HfTiGeSi3, (100)-oriented film, ~9 Å thick, indexed on the ordered crystal's axes, outermost Ge replaced by Pd / PBEsol / work function 4.1 eV
ordered Ge0.25Si0.75 (P3m1, No. 156), neutral Si vacancy (site 2 of 9), Si-rich limit, 48-atom supercell / r²SCAN (remark: doubtful: it includes the strain energy of another functional's geometry) / formation energy 2.8 eV
Zn4SnSiO8 (F-43m, No. 216), P substitutional on O (1-fold site), site fraction 1/32 / PBEsol / calculated widest gap near the Fermi level 0.793 eV / calculated gap between filled and empty levels 0.000 eV
TiNbAl6 (C2/m, No. 12) / PBE / volume 16 Å³ per atom
YIn3N4 (R-3m, No. 166) / PW91 / volume 14 Å³ per atom
zincblende Sn0.5Ge0.5, neutral F interstitial, 32-atom host supercell / SCAN (remark: doubtful) / density of states within about 0.4 eV of the Fermi level 0.123 states/eV per atom
fluorite-type CoSi2, (110)-oriented surface, 5.6 Å slab / PBEsol / mean distance to the nearest neighbour 2.276 Å / distance between the film's outermost nuclei 3.764 Å / shortest distance between two atoms 2.262 Å
Hf3CN2 (P-3m1, No. 164) / PET-OMat-S (machine-learned potential) / volume 12 Å³ per atom
β-Si3N4 (P63/m), Sb substituting for Si, 1 in 12 / HSE06 / calculated widest gap near the Fermi level 2.790 eV / calculated gap between filled and empty levels 0.000 eV [experiment: undoped Si3N4 (amorphous): band gap = 5.0 eV (stoichiometric)]
Li2Sn5 (P4/mbm, No. 127) / r²SCAN (remark: doubtful) / density of states within about 0.4 eV of the Fermi level 0.315 states/eV per atom
rutile-type SiO2, (110)-oriented surface, 8.9 Å slab / LDA (remark: doubtful: it includes the strain energy of another functional's geometry) / surface energy 1.9 J/m² [experiment: SiO2 (amorphous): mean surface energy = 0.259 J/m² (296 K, surface enthalpy, dried precipitated silica gel, heat of solution calorimetry)]
ZrSn2PtSe8 (P2/m, No. 10) / PBE+D3(BJ) / volume 25 Å³ per atom
ordered PbSe0.5Te0.5 (R-3m, No. 166), (11-20)-oriented surface, 8.9 Å slab / LDA / electron affinity 3.9 eV
TaVP2 (Imm2), (010) surface, 9.9 Å film / PBE / mean distance to the nearest neighbour 2.414 Å / distance between the film's outermost nuclei 8.364 Å / shortest distance between two atoms 2.360 Å
YSc2N3 (Immm), (001) surface, 4.9 Å film / r²SCAN / work function 3.5 eV
Ga3AlSb2As2 (P-4m2, No. 115), Zn substitutional on Ga (next to 4 As), with 8.33% zinc / PBEsol / calculated widest gap near the Fermi level 0.346 eV / calculated gap between filled and empty levels 0.000 eV
YCu (Pm-3m, No. 221), (110)-oriented surface, 12.3 Å slab / r²SCAN / calculated band gap 0.0 eV [experiment: bulk YCu (B2 (CsCl type), Pm-3m): band gap = 0 eV (a metal, no gap)]
KF (Fm-3m, No. 225), (110)-oriented surface, 15.0 Å slab / r2SCAN+D3(BJ)-ATM / surface energy 0.6 J/m²
Ca2Mg4As3N (Cm) / PBE / mean distance from N to its 4 nearest neighbours 2.216 Å / mean distance from As to its 4 nearest neighbours 2.685 Å
Mg2SnSiN4 (I-4, No. 82), (100)-oriented surface, 4.7 Å slab / HSE06@PBE / calculated band gap 1.7 eV
Ta3CN2 (Amm2, No. 38) / PBE / formation energy -0.9 eV per atom
2H-Si0.5Ge0.5, (10-10)-oriented surface, 10.2-Å-thick slab passivated with hydrogen / PET-OMat-S (machine-learned potential) / surface energy relative to the bulk and H2 molecules 0.144 J/m²
In6AsP2Sb3 (P31m, No. 157) / PET-OMAD-S (machine-learned potential) / shear modulus (Hill average) 21.22 GPa / Young's modulus (Hill average) 55.57 GPa / highest zone-centre vibration of the computed cell 297.6 cm⁻¹ / energy of mixing from In2PSb and In2AsSb in the P3m1 structure -1.288 meV/atom / Poisson's ratio (Hill average) 0.309 / Vickers hardness (empirical estimate) 3.205 GPa
ordered PtSe0.25S1.75, 2D sheet / HSE06@PBE / calculated band gap 2.4 eV